compound, symmetry, case, functional, theoretical VBM–CBM gap [eV]
cubic perovskite YAlO3, "Pm-3m, cubic", P = 2.5 GPa, GGA-PBE, 2.88